Calculated properties

* Y4CNS2 (P2/m), +0.8% biaxial strain in the (001) plane: HSE06 calculated Eg 0.00 eV
* monoclinic C₁₀H₁₀Br₂N₂Pd (C2/m): HSE06 calculated Eg 3.45 eV
* orthorhombic Mn₅Pt (Cmmm): HSE06 calculated Eg 0.00 eV
* hexagonal Au₂Pb₃ (P6₃/mmc): HSE06 calculated Eg 0.00 eV
* W2Au10Zn3Pd (Amm2), -0.5% biaxial strain in the (001) plane: BEEF-vdW calculated Eg 0.00 eV
* orthorhombic Sc₂CoGa₂ (Amm2): PBEsol+DMFT calculated Eg 0.00 eV
* orthorhombic Ru₂CoAl₃ (Cmmm): GGA-PBEsol calculated Eg 0.00 eV
* orthorhombic AgZnGa₂ (Cmcm): HISS calculated Eg 0.00 eV
* orthorhombic Ni₂Cu₃ (Immm), biaxially strained by -1% in the (100) plane: HSE06 calculated Eg 0.00 eV
* tetragonal PtRhCo₈ (P4/m), biaxially strained by +3% in the (001) plane: PBEsol+DMFT calculated Eg 0.00 eV
* SiH3F (P21/c): HSE06+D3 calculated Eg 7.61 eV
* monoclinic TiMo₂S₆ (Cm): GFN1-xTB (tight binding) calculated Eg 0.17 eV
* orthorhombic RuAuNi₄Si₆ (Pmm2): HSE06 calculated Eg 0.00 eV
* rhombohedral Hf₃TiS₈ (R3̄m): evGW0@r2SCAN calculated Eg 1.86 eV
* tetragonal Pd₆AuLi (P4/mmm): r²SCAN calculated Eg 0.00 eV
* trigonal CsMgIrCl₆ (P312): r²SCAN calculated Eg 2.58 eV